Relaxed structures from a DFT study of Si on Ga's site at the Ga core of the perfect 60° dislocation in GaP (F-43m)

They can include metastable forms and reference structures, such as a clean host or a free molecule. Learned potentials proposed many of the starting structures, and made any amorphous part.

The defect in the dipole's cell (Ga287P288Si, charge -1), relaxed in r2SCAN:
576
Lattice="18.2202 -18.9769 -0.8794 21.7806 18.9769 0.4988 0 0 15.4207" pbc="T T T"
P 23.883 -0.407 -0.194
Ga 26.043 0.46 -0.198
P 22.124 -3.56 0.005
Ga 17.617 -2.767 -0.013
Ga 24.343 -2.751 0.018
P 20.067 -6.719 0.145
Ga 22.285 -5.927 0.127
P 15.468 -3.608 0.068
P 19.863 -16.204 0.183
Ga 15.521 -15.413 0.235
Ga 22.15 -15.408 0.186
P 22.303 -13.035 0.215
Ga 24.576 -12.273 0.234
Ga 17.869 -12.246 0.241
P 17.907 -9.886 0.243
P 24.624 -9.876 0.213
Ga 20.122 -9.085 0.202
P 26.881 -6.642 0.192
Ga 15.632 -5.957 0.202
P 29.17 -3.289 0.177
P 15.655 -13.056 0.297
Ga 26.879 -9.065 0.254
Ga 29.137 -5.748 0.252
P 10.663 -0.661 0.265
Ga 13.519 -9.129 0.358
P 13.467 -6.799 0.36
Ga 11.187 -2.93 0.383
P 11.324 -9.912 0.483
Ga 31.626 -2.651 0.454
Ga 9.107 -6.135 0.587
P 38.924 -0.419 0.608
P 32.378 -0.317 0.645
Ga 34.669 0.427 0.619
P 6.884 -6.787 0.693
P 9.097 -3.846 0.705
Ga 4.985 -2.748 0.84
P 35.085 2.764 0.788
Ga 33.107 6.749 0.925
P 5.525 -0.428 1.031
Ga 7.873 0.299 1.042
Ga 1.195 0.426 0.996
Ga 30.859 3.759 0.983
P 30.89 6.065 1.045
P 8.492 2.633 1.106
Ga 28.665 9.875 1.127
Ga 10.913 3.322 1.234
P 10.882 5.779 1.214
Ga 26.487 6.823 1.22
P 13.133 9.09 1.234
P 26.454 9.146 1.224
P 28.754 2.897 1.322
P 24.335 5.941 1.327
Ga 13.127 6.664 1.286
P 19.874 9.081 1.334
Ga 15.39 9.878 1.3
Ga 22.091 9.886 1.314
P 22.147 12.25 1.334
P 15.455 12.269 1.296
Ga 17.726 13.035 1.343
Ga 24.362 13.072 1.298
P 15.623 2.73 1.417
Ga 24.482 3.582 1.417
P 17.694 5.918 1.366
Ga 19.913 6.713 1.368
P 17.931 15.403 1.391
P 24.536 15.428 1.371
Ga 20.217 16.216 1.407
P 13.864 -0.51 1.5
P 22.318 2.753 1.475
Ga 17.84 3.545 1.45
Ga 16.014 0.371 1.598
P 20.519 -0.422 1.681
Ga 22.689 0.402 1.675
P 27.251 -0.331 1.756
P 18.755 -3.574 1.936
Ga 20.943 -2.769 1.903
P 25.571 -3.511 1.985
Ga 14.347 -2.81 1.977
Ga 27.823 -2.631 2.03
Ga 18.797 -15.403 2.12
Ga 21.196 -12.243 2.144
P 21.243 -9.872 2.132
Ga 23.483 -9.085 2.131
P 16.742 -6.746 2.129
P 23.446 -6.706 2.07
Ga 18.932 -5.933 2.064
Ga 25.681 -5.888 2.097
P 16.556 -16.228 2.151
P 18.956 -13.039 2.162
Ga 14.588 -12.256 2.24
P 27.998 -9.91 2.2
Ga 16.803 -9.1 2.176
P 30.265 -6.608 2.212
P 14.608 -9.913 2.27
Ga 12.372 -6.034 2.303
Ga 32.558 -5.89 2.337
P 12.258 -3.714 2.289
Ga 10.225 -9.162 2.431
P 32.731 -3.508 2.375
Ga 35.081 -2.753 2.442
P 10.203 -6.856 2.488
P 35.646 -0.426 2.541
Ga 37.91 0.403 2.549
Si 31.465 0.64 2.497
Ga 29.115 0.818 2.524
Ga 5.845 -5.969 2.645
P 5.934 -3.63 2.743
Ga 8.146 -2.971 2.673
Ga 34.102 3.609 2.744
P 34.163 5.944 2.827
P 2.217 -0.394 2.925
P 31.9 2.866 2.851
P 8.766 -0.704 2.995
Ga 4.508 0.414 2.958
P 5.017 2.754 2.992
Ga 7.368 3.478 3.029
P 7.468 5.877 3.05
Ga 29.784 6.833 2.98
P 29.773 9.144 3.033
P 27.573 6.133 3.144
Ga 9.753 6.633 3.121
Ga 12.008 9.934 3.142
P 12.174 2.614 3.2
Ga 27.647 3.833 3.16
P 14.304 5.891 3.236
P 16.519 9.083 3.24
P 23.184 9.093 3.235
Ga 25.375 9.919 3.172
P 25.411 12.26 3.211
Ga 12.622 0.242 3.318
P 25.591 2.781 3.336
Ga 14.41 3.498 3.305
P 21.038 5.923 3.301
Ga 16.544 6.7 3.28
Ga 23.233 6.735 3.256
Ga 18.761 9.87 3.261
P 18.827 12.241 3.271
Ga 21.068 13.044 3.271
P 21.266 15.408 3.329
Ga 23.514 16.244 3.314
P 19.002 2.751 3.402
Ga 21.193 3.559 3.386
P 17.193 -0.425 3.572
P 23.812 -0.414 3.638
Ga 19.369 0.395 3.576
Ga 25.969 0.413 3.596
Ga 17.618 -2.767 3.843
P 15.469 -3.607 3.924
P 22.114 -3.567 3.86
Ga 24.328 -2.749 3.866
P 19.862 -16.206 4.042
Ga 22.149 -15.409 4.043
P 20.063 -6.723 4
P 26.881 -6.638 4.047
Ga 22.28 -5.931 3.981
P 29.166 -3.271 4.023
Ga 15.51 -15.418 4.091
P 22.303 -13.036 4.071
Ga 24.575 -12.272 4.091
Ga 17.865 -12.249 4.096
P 17.904 -9.889 4.099
P 24.624 -9.875 4.069
Ga 20.119 -9.088 4.057
Ga 26.878 -9.061 4.109
Ga 15.634 -5.955 4.057
Ga 29.133 -5.73 4.109
P 10.664 -0.66 4.119
P 15.651 -13.06 4.153
Ga 13.523 -9.125 4.212
P 13.469 -6.796 4.214
Ga 11.187 -2.929 4.239
P 11.328 -9.902 4.334
Ga 31.627 -2.609 4.266
Ga 9.107 -6.133 4.442
P 32.314 -0.283 4.384
P 6.885 -6.784 4.549
P 38.913 -0.419 4.481
Ga 34.609 0.42 4.456
P 9.098 -3.844 4.561
Ga 4.986 -2.748 4.696
P 35.075 2.753 4.651
Ga 30.859 3.785 4.838
Ga 33.112 6.761 4.775
P 5.527 -0.429 4.888
Ga 7.875 0.299 4.898
Ga 1.188 0.424 4.861
P 30.895 6.089 4.866
P 8.493 2.633 4.962
Ga 28.665 9.878 4.984
Ga 29.051 0.853 5.062
P 28.671 3.137 5.1
Ga 10.915 3.322 5.089
P 10.883 5.779 5.069
Ga 13.128 6.665 5.141
Ga 26.481 6.836 5.096
P 13.133 9.091 5.089
P 26.451 9.156 5.093
Ga 24.475 3.589 5.238
P 17.695 5.917 5.222
P 24.332 5.947 5.183
Ga 19.915 6.713 5.223
P 19.875 9.081 5.19
Ga 15.39 9.882 5.159
Ga 22.093 9.885 5.17
P 22.148 12.249 5.191
P 15.453 12.275 5.155
Ga 17.725 13.038 5.2
Ga 24.363 13.071 5.155
P 24.537 15.427 5.228
P 15.624 2.73 5.273
P 22.315 2.755 5.331
Ga 17.84 3.545 5.306
P 17.923 15.406 5.253
Ga 20.211 16.216 5.266
P 13.865 -0.51 5.355
P 20.52 -0.419 5.546
Ga 16.014 0.371 5.454
Ga 22.691 0.405 5.537
P 27.129 -0.303 5.583
P 18.756 -3.572 5.792
P 25.571 -3.5 5.832
Ga 14.348 -2.811 5.833
Ga 20.943 -2.767 5.759
P 23.446 -6.704 5.924
Ga 18.933 -5.932 5.92
Ga 25.681 -5.879 5.948
Ga 27.813 -2.586 5.867
P 16.544 -16.232 6.007
Ga 18.789 -15.405 5.976
P 18.952 -13.041 6.016
Ga 21.193 -12.243 5.999
P 21.242 -9.872 5.987
Ga 16.805 -9.097 6.031
Ga 23.483 -9.084 5.986
P 16.743 -6.744 5.985
Ga 14.587 -12.25 6.094
P 14.61 -9.907 6.124
P 27.999 -9.908 6.054
P 30.265 -6.602 6.062
P 12.258 -3.714 6.145
Ga 12.372 -6.034 6.158
Ga 32.551 -5.858 6.186
P 32.705 -3.465 6.223
Ga 10.226 -9.163 6.285
P 10.203 -6.857 6.343
Ga 35.058 -2.745 6.3
Ga 31.139 0.669 6.324
P 35.573 -0.414 6.401
Ga 37.862 0.403 6.409
Ga 5.846 -5.969 6.502
Ga 8.147 -2.971 6.529
P 5.935 -3.63 6.599
Ga 34.063 3.621 6.59
P 31.873 2.906 6.699
P 34.166 5.955 6.677
P 2.218 -0.397 6.783
Ga 4.508 0.412 6.815
P 5.017 2.753 6.849
Ga 29.793 6.822 6.828
P 8.767 -0.704 6.851
Ga 7.369 3.478 6.884
P 7.469 5.877 6.905
P 29.775 9.136 6.885
Ga 27.619 3.82 7.028
P 27.58 6.125 7.02
Ga 9.753 6.635 6.976
Ga 12.009 9.939 6.995
Ga 25.374 9.925 7.037
P 12.175 2.614 7.055
P 14.305 5.891 7.092
Ga 16.545 6.7 7.136
Ga 23.231 6.735 7.113
P 16.52 9.084 7.096
P 23.184 9.093 7.093
Ga 18.762 9.87 7.117
P 18.826 12.242 7.127
P 25.412 12.264 7.071
Ga 21.068 13.043 7.127
Ga 12.623 0.242 7.174
P 25.557 2.819 7.196
Ga 14.412 3.499 7.161
Ga 21.192 3.561 7.241
P 21.037 5.924 7.159
P 21.266 15.406 7.185
Ga 23.513 16.241 7.171
P 19.002 2.752 7.26
P 17.192 -0.425 7.43
Ga 19.366 0.396 7.435
Ga 25.989 0.493 7.441
P 23.847 -0.397 7.507
P 22.121 -3.558 7.715
Ga 17.618 -2.766 7.699
Ga 24.336 -2.739 7.715
Ga 22.284 -5.926 7.835
P 15.469 -3.607 7.779
P 19.857 -16.207 7.895
Ga 15.491 -15.422 7.942
Ga 22.146 -15.409 7.897
P 22.301 -13.036 7.926
Ga 24.574 -12.273 7.945
P 24.623 -9.876 7.923
Ga 20.12 -9.086 7.912
P 20.066 -6.72 7.855
P 26.879 -6.64 7.898
Ga 15.634 -5.954 7.912
P 29.158 -3.277 7.868
P 15.646 -13.062 8.007
Ga 17.862 -12.25 7.95
P 17.904 -9.888 7.954
Ga 26.877 -9.062 7.962
Ga 29.129 -5.733 7.957
P 10.665 -0.66 7.975
Ga 13.523 -9.125 8.067
P 13.469 -6.796 8.069
Ga 11.188 -2.93 8.094
Ga 31.606 -2.6 8.146
P 11.327 -9.903 8.19
Ga 9.108 -6.134 8.297
P 38.897 -0.418 8.327
P 32.172 -0.271 8.262
Ga 34.502 0.425 8.315
P 6.887 -6.788 8.405
P 9.099 -3.845 8.416
P 35.048 2.754 8.495
Ga 4.987 -2.75 8.553
Ga 33.113 6.759 8.626
P 5.53 -0.431 8.743
Ga 1.178 0.425 8.711
Ga 30.9 3.793 8.656
P 30.892 6.094 8.73
Ga 7.877 0.299 8.754
P 8.494 2.633 8.817
Ga 28.669 9.873 8.838
P 28.732 3.04 8.9
Ga 10.915 3.323 8.944
P 10.883 5.78 8.924
P 13.133 9.093 8.942
P 24.332 5.956 9.045
Ga 13.127 6.666 8.995
Ga 26.485 6.837 8.959
P 19.875 9.081 9.047
P 26.454 9.156 8.956
Ga 15.387 9.891 9.009
Ga 22.093 9.884 9.028
P 22.149 12.247 9.047
P 15.448 12.287 9.002
Ga 24.364 13.068 9.016
P 15.625 2.731 9.13
Ga 24.459 3.603 9.111
P 17.696 5.918 9.079
Ga 19.915 6.713 9.081
Ga 17.722 13.042 9.053
P 17.917 15.41 9.103
P 24.538 15.425 9.085
Ga 20.204 16.216 9.118
P 13.866 -0.51 9.212
P 22.309 2.756 9.192
Ga 17.842 3.545 9.164
Ga 16.015 0.371 9.312
P 20.524 -0.418 9.403
P 27.15 -0.333 9.423
Ga 22.695 0.407 9.391
P 18.758 -3.571 9.648
Ga 20.946 -2.766 9.614
Ga 29.057 0.88 9.636
P 25.574 -3.504 9.687
Ga 14.348 -2.811 9.688
Ga 27.831 -2.64 9.733
Ga 18.784 -15.405 9.828
P 21.243 -9.871 9.842
Ga 23.484 -9.084 9.84
P 16.745 -6.742 9.84
P 23.448 -6.702 9.779
Ga 18.935 -5.93 9.775
Ga 25.685 -5.885 9.802
P 16.536 -16.23 9.857
P 18.951 -13.04 9.87
Ga 14.592 -12.245 9.949
Ga 21.193 -12.243 9.853
P 27.998 -9.909 9.908
Ga 16.807 -9.094 9.886
P 30.265 -6.604 9.914
P 14.612 -9.904 9.98
Ga 12.372 -6.035 10.014
Ga 32.553 -5.866 10.045
P 12.258 -3.715 10
Ga 10.226 -9.165 10.141
P 32.711 -3.478 10.08
P 10.203 -6.859 10.199
Ga 35.057 -2.743 10.152
P 35.554 -0.406 10.236
Ga 37.849 0.405 10.253
Ga 31.352 0.679 10.313
Ga 5.848 -5.974 10.358
Ga 8.147 -2.974 10.384
Ga 34.09 3.635 10.448
P 5.936 -3.635 10.455
P 34.171 5.965 10.535
P 2.217 -0.395 10.629
P 31.893 2.951 10.562
P 8.767 -0.706 10.706
Ga 4.508 0.414 10.665
P 5.017 2.754 10.701
Ga 7.369 3.478 10.738
Ga 29.803 6.823 10.689
P 29.774 9.135 10.744
P 7.468 5.877 10.759
Ga 9.753 6.634 10.83
Ga 12.009 9.938 10.849
P 12.174 2.613 10.91
Ga 27.657 3.768 10.859
P 14.303 5.892 10.946
P 27.603 6.08 10.861
P 16.517 9.089 10.947
Ga 25.379 9.915 10.902
P 25.413 12.256 10.931
Ga 12.621 0.241 11.029
P 25.574 2.808 11.046
Ga 14.41 3.499 11.016
P 21.039 5.923 11.018
Ga 16.542 6.703 10.99
Ga 23.232 6.736 10.977
P 23.185 9.093 10.953
Ga 18.759 9.872 10.971
P 18.824 12.243 10.978
Ga 21.066 13.044 10.981
P 21.264 15.408 11.036
Ga 23.511 16.245 11.023
P 19.004 2.752 11.119
Ga 21.195 3.56 11.106
P 17.196 -0.424 11.287
Ga 19.373 0.396 11.294
Ga 25.993 0.483 11.316
P 23.857 -0.409 11.36
P 15.47 -3.606 11.635
P 22.124 -3.559 11.571
Ga 17.619 -2.766 11.554
Ga 24.343 -2.751 11.577
P 19.859 -16.205 11.746
P 20.067 -6.719 11.71
Ga 22.286 -5.927 11.691
P 29.17 -3.287 11.735
Ga 15.502 -15.418 11.8
Ga 22.147 -15.409 11.75
P 22.301 -13.035 11.78
Ga 24.575 -12.273 11.799
Ga 17.865 -12.248 11.806
P 17.906 -9.887 11.809
P 24.623 -9.875 11.778
Ga 20.122 -9.085 11.768
Ga 26.878 -9.065 11.818
P 26.881 -6.642 11.755
Ga 15.634 -5.954 11.768
Ga 29.135 -5.746 11.814
P 10.664 -0.662 11.831
P 15.65 -13.059 11.863
Ga 13.523 -9.125 11.923
P 13.469 -6.796 11.925
Ga 11.186 -2.932 11.95
P 11.327 -9.904 12.047
Ga 31.628 -2.624 12.008
Ga 9.107 -6.138 12.154
P 38.906 -0.417 12.165
P 32.264 -0.306 12.217
Ga 34.571 0.424 12.191
P 6.886 -6.795 12.262
P 9.098 -3.849 12.272
Ga 4.987 -2.748 12.405
P 35.06 2.76 12.358
Ga 30.901 3.791 12.532
Ga 33.114 6.759 12.486
P 5.528 -0.429 12.595
Ga 7.875 0.299 12.608
Ga 1.183 0.426 12.558
P 30.893 6.091 12.595
P 8.493 2.633 12.671
Ga 28.67 9.864 12.699
P 28.745 3.005 12.774
Ga 10.914 3.323 12.799
P 10.882 5.78 12.779
Ga 26.51 6.784 12.819
P 13.133 9.092 12.797
P 26.464 9.117 12.81
P 17.692 5.918 12.931
P 24.341 5.943 12.901
Ga 13.127 6.665 12.85
Ga 19.911 6.714 12.935
P 19.872 9.082 12.9
Ga 15.387 9.887 12.866
Ga 22.089 9.886 12.882
P 22.147 12.249 12.9
P 15.449 12.282 12.861
Ga 17.723 13.041 12.906
Ga 24.361 13.076 12.866
P 24.536 15.43 12.936
P 15.622 2.73 12.984
P 22.328 2.752 13.048
Ga 17.838 3.545 13.018
Ga 24.487 3.59 12.981
P 17.922 15.409 12.952
Ga 20.209 16.217 12.97
P 13.862 -0.512 13.065
Ga 16.011 0.37 13.165
P 20.539 -0.417 13.259
P 27.171 -0.339 13.292
Ga 22.717 0.404 13.259
P 18.76 -3.569 13.502
P 25.578 -3.507 13.549
Ga 14.346 -2.812 13.543
Ga 20.949 -2.765 13.471
P 23.449 -6.703 13.635
Ga 18.935 -5.929 13.63
Ga 27.837 -2.647 13.597
Ga 29.088 0.852 13.563
P 16.552 -16.228 13.711
Ga 18.795 -15.402 13.683
P 18.955 -13.038 13.726
Ga 21.196 -12.242 13.708
P 21.244 -9.87 13.698
Ga 16.807 -9.094 13.742
Ga 23.485 -9.084 13.696
P 16.745 -6.741 13.695
Ga 25.687 -5.888 13.66
Ga 14.595 -12.243 13.805
P 14.613 -9.903 13.836
P 27.999 -9.91 13.765
P 30.268 -6.609 13.773
Ga 12.37 -6.038 13.869
Ga 32.557 -5.877 13.907
P 12.257 -3.717 13.856
P 32.724 -3.485 13.946
Ga 10.224 -9.171 13.999
Ga 35.078 -2.751 14.01
P 10.201 -6.863 14.055
P 35.621 -0.421 14.09
Ga 37.896 0.404 14.106
Ga 5.845 -5.97 14.21
Ga 8.146 -2.972 14.238
Ga 31.388 0.685 14.207
P 5.934 -3.631 14.308
Ga 34.095 3.64 14.309
P 31.897 2.958 14.436
P 34.173 5.967 14.394
P 2.218 -0.393 14.482
Ga 4.508 0.414 14.519
P 8.765 -0.705 14.561
P 5.017 2.754 14.555
Ga 7.368 3.478 14.593
P 7.468 5.877 14.614
Ga 29.802 6.807 14.559
P 29.774 9.122 14.605
P 27.617 6.026 14.734
Ga 9.753 6.633 14.686
Ga 12.01 9.933 14.705
Ga 25.374 9.921 14.736
P 12.173 2.613 14.765
Ga 27.701 3.694 14.799
P 14.303 5.891 14.802
Ga 16.542 6.7 14.845
Ga 23.231 6.733 14.827
P 16.518 9.083 14.802
P 23.184 9.091 14.802
Ga 18.759 9.871 14.826
P 18.825 12.242 14.833
P 25.411 12.261 14.775
Ga 21.066 13.046 14.835
Ga 12.621 0.241 14.884
P 25.59 2.785 14.916
Ga 14.409 3.499 14.871
P 21.036 5.923 14.867
P 21.266 15.409 14.889
Ga 23.513 16.246 14.877
P 19.003 2.751 14.968
Ga 21.195 3.559 14.955
P 17.191 -0.426 15.136
Ga 19.365 0.395 15.14
